Calculated properties

r²SCAN+D3(BJ) run on VW₂S₃Se₃ [Cm, no. 8], biaxial ε_∥ = +3%, (100) plane finished: density of states within about 0.2 eV of the Fermi level = 0.362 states/eV per atom, energy relative to the unstrained cell = 12.49 meV/atom, mean in-plane stress, positive in tension = 3.380 GPa
OFR2 run on beta1-Ni₃Si, under +3.6% shear between [110] and [001] finished: density of states within about 0.2 eV of the Fermi level = 0.559 states/eV per atom, mean Fermi velocity = 1.533 10⁵ m/s, energy relative to the unstrained cell = 6.180 meV/atom, shear stress = 5.294 GPa
BEEF-vdW run on IrCo₃Ge₄ [C2/m, no. 12] finished: density of states within about 0.2 eV of the Fermi level = 0.542 states/eV per atom
BLYP run on AlPd₂Y [P6₃/mmc, no. 194], biaxial ε_∥ = -1%, (0001) plane finished: density of states within about 0.2 eV of the Fermi level = 0.570 states/eV per atom, energy relative to the unstrained cell = 1.910 meV/atom, mean in-plane stress, positive in tension = -1.484 GPa
BLYP run on Fe5Si [P-62m] finished: density of states within about 0.2 eV of the Fermi level = 1.155 states/eV per atom, spin polarisation near the Fermi level = -49.12 %, largest spin moment on one atom = 2.380 μB
LDA run on Ni₃Pt₄Ir [I4/mmm, no. 139] finished: density of states within about 0.2 eV of the Fermi level = 1.738 states/eV per atom, spin polarisation near the Fermi level = -25.52 %, largest spin moment on one atom = 0.364 μB
BLYP run on RhCo₂Fe [I4/mmm, no. 139] finished: density of states within about 0.2 eV of the Fermi level = 1.559 states/eV per atom, mean Fermi velocity = 2.384 10⁵ m/s, spin polarisation near the Fermi level = -5.68 %, largest spin moment on one atom = 2.458 μB
r2SCAN run on ZrNbSiGe [Pmmm], -0.5% biaxial strain in the (100) plane finished: density of states within about 0.2 eV of the Fermi level = 0.543 states/eV per atom, mean Fermi velocity = 5.568 10⁵ m/s, energy relative to the unstrained cell = 0.670 meV/atom, mean in-plane stress, positive in tension = -1.008 GPa
r²SCAN+D3(BJ) run on SnTaHfTe₆ [P3m1, no. 156], +2% [11-20] uniaxial strain finished: density of states within about 0.2 eV of the Fermi level = 0.423 states/eV per atom, energy relative to the unstrained cell = 2.503 meV/atom, uniaxial stress, positive in tension = 1.319 GPa
revTPSS run on AlNi₄Sc₂Si₃ [P-4m2, no. 115], under +3.38% shear between [110] and [001] finished: density of states within about 0.2 eV of the Fermi level = 0.569 states/eV per atom
HSE06 run on TiScSrBaO₆ [F-43m, no. 216] finished: density of states within about 0.2 eV of the Fermi level = 0.452 states/eV per atom, shear modulus (Hill average) = 87.13 GPa, Young's modulus (Hill average) = 220.5 GPa, elastic constant C11 = 285.4 GPa, elastic constant C12 = 92.46 GPa, elastic constant C44 = 81.42 GPa
r2SCAN run on In2B2PSb3 [P-4m2] finished: density of states within about 0.2 eV of the Fermi level = 0.042 states/eV per atom, shear modulus (Hill average) = 39.96 GPa, Young's modulus (Hill average) = 101.1 GPa, elastic constant C11 = 128.7 GPa, elastic constant C12 = 33.35 GPa, elastic constant C13 = 49.02 GPa
LDA run on Al₂Pt₂Lu [P4/nmm, no. 129] (remark: doubtful) finished: density of states within about 0.2 eV of the Fermi level = 0.463 states/eV per atom
r2SCAN run on Mn₃Sn₂S₃Se₂ [R3m, no. 160] finished: density of states within about 0.2 eV of the Fermi level = 0.230 states/eV per atom, spin polarisation near the Fermi level = 2.52 %, largest spin moment on one atom = 4.366 μB
SG4 run on Ru₃WZr₂Si₃ [Amm2, no. 38], biaxial ε_∥ = -3%, (001) plane finished: density of states within about 0.2 eV of the Fermi level = 0.528 states/eV per atom, energy relative to the unstrained cell = 34.97 meV/atom, mean in-plane stress, positive in tension = -13.10 GPa
HSE06 run on W₅Sc [C2/m, no. 12] finished: density of states within about 0.2 eV of the Fermi level = 0.557 states/eV per atom